DFT results

Hg7STe6 (space group R-3m) was studied in TASK (remark: doubtful), where its density of states N(E) averaged over approximately E<sub>F</sub> ± 0.4 eV equals 0.437 states/eV per atom.
KSnP (space group P3m1) was studied in HSE06 hybrid DFT, where its theoretical minimum direct band gap equals 1.468 eV.
Within PET-OMat-S (machine-learned potential), Fe2Co (space group P-3m1) (+3% biaxial strain in the (0001) plane) is found to have an average volume per atom of 12 Å³/atom.
NaBe<sub>4</sub>As<sub>3</sub> (space group No. 123) was studied in GW (G₀W₀@HSE06), where its theoretical minimum direct band gap equals 1.770 eV.
NbV3Ni8 (space group Immm) was studied in PET-OMat-S (machine-learned potential), where its ΔH<sub>f</sub> equals -0.2 eV per atom.
Within r2SCAN meta-GGA, Ni4Au (space group R-3m) (at 8 GPa) is found to have a lowest ω<sub>opt</sub>(Γ) (< 0 if imaginary) of 59.63 cm-1.
Within DFT-LDA, Li<sub>2</sub>InI<sub>3</sub> (space group No. 115) (at 4 GPa) is found to have an ε<sub>∞</sub> (isotropic average) of 5.540, a mean long-wavelength refractive index of 2.354 and a birefringence (n<sub>e</sub> − n<sub>o</sub>) of -0.167.
Within rSCAN, Sr<sub>4</sub>PbS<sub>5</sub> (space group No. 139) is found to have a CBM effective mass of 0.24 mₑ.
Within vdW-DF2, CSe (space group Pnma) (at 1 GPa) is found to have a theoretical band gap of 2.3 eV.
Within r²SCAN+rVV10, CdGe2O2Br2 (space group C2/m) is found to have a ΔH<sub>f</sub> of -1.1 eV per atom.
Within r2SCAN meta-GGA, Fe5Ir (space group Cmmm) is found to have a lowest ω<sub>opt</sub>(Γ) (< 0 if imaginary) of 146.4 cm-1.
ScIn4N5 (space group I-4m2) was studied in DFT (PBEsol), where its ΔH<sub>f</sub> equals -0.3 eV per atom.
Within r2SCAN meta-GGA, V<sub>3</sub>CN<sub>2</sub> (space group No. 46) (on the lattice of Ta3CN2) is found to have a density of states N(E) averaged over approximately E<sub>F</sub> ± 0.4 eV of 0.401 states/eV per atom.
Within DFT (PBEsol), AgCo<sub>2</sub>BO<sub>4</sub> (space group No. 121) (remark: not the ground state) is found to have a lowest ω<sub>opt</sub>(Γ) (< 0 if imaginary) of 89.83 cm-1.
Within DFT-LDA, SrSbAsO<sub>6</sub> (space group No. 149) is found to have a theoretical band gap of 3.1 eV.
Within r2SCAN meta-GGA, TaVN2 (space group Pmma) is found to have a density of states N(E) averaged over approximately E<sub>F</sub> ± 0.2 eV of 0.355 states/eV per atom.